DFT results

## RuAl in No. 221, H atom adsorption on the (110) surface, unreconstructed, with the step along [1-11], on the vicinal (5 4 -1) surface with terraces 10.9 Å wide, one H per 10.3 Å of step, with H in the terrace's middle, bonded to 2 Ru of the terrace
DFT (PBEsol) results
perpendicular distance d⊥ above the bulk-terminated terrace: 0.95 Å
shortest H-Ru interatomic distance, lower of 2 distinct values: 1.79 Å
minimum H–Ru separation (largest of its 2 different values): 1.80 Å

## TiN in No. 225, O atom adsorption on the (100) surface, unreconstructed, with the step along [010], on the vicinal (501) surface with terraces 10.5 Å wide, one O per 8.4 Å of step, with O in the terrace's middle, bonded to 1 N of the terrace and 2 Ti of the terrace
DFT (PBEsol) results
perpendicular distance d⊥ above the bulk-terminated terrace: 1.22 Å
d_min(O-N): 1.45 Å